Crystal, Symmetry, Method, Resistivity times mean free path along worst axis [×10⁻¹⁶ Ω m²], Spin polarisation of current [%]
Ni6IrPt, P4/mmm, r²SCAN, 7.35, 39